* wurtzite Al0.75Sc0.25N with O on 6.25% of the anion sites and compensating vacancies on 2.08% of the cation sites, (0001) film at -3% biaxial strain, one quasi-random Al35Sc12N45O3 cell: r²SCAN (remark: not checked against measurements) √(C33^D/ρ) 10.00 km s⁻¹
* bare W(110), reaction [S]* + Mo(MeCp)(CO)2(NO) → [S]Mo(MeCp)(CO)(NO)* + CO (Mo(MeCp)(CO)2(NO) = dicarbonyl(methylcyclopentadienyl)(nitrosyl)molybdenum) at a full inhibitor layer of butanethiol (bound by BuSH → C4H9* + S* + ½ H2; 2.7 per nm²), 1.48 nm² cell: optB88-vdW//r2SCAN+rVV10 (remark: not checked against measurements) saddle-point energy relative to the isolated reactants 0.53 eV, activation barrier from the adsorbed state 1.48 eV, energy of the adsorbed products relative to the separated reactants -1.37 eV, overall reaction energy, separated reactants to separated products 0.59 eV
* isolated slab with 4 metal-atom layers built from bulk P21/c ZrO2 in the (001) orientation, with 2 adsorbed H2O per face in a 27 Å² surface unit cell: r2SCAN+rVV10 (remark: not checked against measurements) average cation Bader charge in cation layer 1 from the surface (averaged over both surfaces) 2.67 e, average cation Bader charge in cation layer 2 from the surface (averaged over both surfaces) 2.67 e
* gas-phase reaction Al(CH2CHCH2)(CH3)2 → Al(CH3) + CH3CH2CHCH2: transition-state theory on r2SCAN-D4//PBE0-D3(BJ) with Lindemann falloff (remark: the same calculation in ωB97M-V missed its lab check on main-group rates) lg(k/s⁻¹) at 300 °C in 100 Pa of N2 -9.9